First-principles data

- O2* dissociation to 2 O* on Cp/Ru(0001) at 1.3 Cp/nm², 1.59 nm² cell: harmonic transition-state theory on optB88-vdW//rev-vdW-DF2 (remark: the same calculation in rev-vdW-DF2 missed its lab check on clean surfaces' barriers; any barrier to entering the layer is left out) log10 of the unblocked reaction probability per gas-surface encounter at 300 °C (no blocking by the layer) 0.0
- the reaction CO2* → CO* + O* on Mo(110) precovered with 7.1 CO per nm², 1.12 nm² cell: harmonic transition-state theory on optB88-vdW//rev-vdW-DF2 (remark: the same calculation in rev-vdW-DF2 missed its lab check on clean surfaces' barriers; any barrier to entering the layer is left out; no saddle, as the path falls straight to the products) log10 of the unblocked reaction probability per gas-surface encounter at 300 °C (no blocking by the layer) 0.0